Simulation summary

amorphous 3:1:1 indium-gallium-zinc oxide, Ga atom (bonded to 4 O; 3.38 Å from the defect) at interstitial H (charge +1; as a hydroxyl; nearest metals In at 2.4 Å, In at 2.8 Å, Zn at 2.8 Å, In at 2.8 Å and In at 2.9 Å) | r2SCAN meta-GGA (remark: not checked against measurements; a learned potential made the glass; without the cell's charged background, about 0.2 eV higher per unit of positive charge; with the core hole its sign may differ) | initial-state Ga 1s core-level binding energy shift relative to the Ga average in the defect-free film 0.38 eV | ΔEB(Ga 1s, initial state) with respect to the same site in the defect-free cell 0.06 eV
aluminum–silver neutral-atom pair in isolation, in the lowest electronic state located | scalar-relativistic r2SCAN | energy of the highest occupied orbital at an internuclear distance of 1.8 Å -4.31 eV | energy of the highest occupied orbital at an internuclear distance of 2 Å -4.38 eV | energy of the highest occupied orbital at an internuclear distance of 2.2 Å -4.43 eV
Al(C2H5)2F* ⟶ Al(C2H5)2* + F* at the Al-terminated (110) facet of γ-phase TiAl | harmonic transition-state theory on optB88-vdW//rev-vdW-DF2 (remark: the same calculation in rev-vdW-DF2 missed its lab check on barriers; a reactant or product has no intact minimum) | log10(kf/s⁻¹) at 200 °C 7.6 | log10(kf/s⁻¹) at 300 °C 8.6 | log10(kf/s⁻¹) at 400 °C 9.3 | log10 of the reaction probability per incident gas molecule at 300 °C 0.0
reaction TiCl4(g) + 4/3 Si3H8(g) → TiSi2(s) + 2 SiCl2(g) + 16/3 H2(g) | optB88-vdW//rev-vdW-DF2 (remark: this method missed its lab check, putting depositions too far uphill) | electronic reaction energy ΔEr 2.61 eV | ΔG_rxn (200 °C, each gas at 1 bar) -0.33 eV | ΔG_rxn (300 °C, each gas at 1 bar) -0.88 eV | ΔG_rxn (400 °C, each gas at 1 bar) -1.43 eV